Computed values

| Formula | Symmetry | Functional | Electronic density of states at the Fermi level N(E_F) [per eV per atom] |
|---|---|---|---|
| Sc4RhPd2In | R-3m | DFT (r2SCAN) | 0.42 |